DFT results

compound, space group, case, functional, cell volume per atom [Å3/atom]
SSc2Se2, Immm, "biaxial ε∥ = +3%, (001) plane", PBEsol, 23.1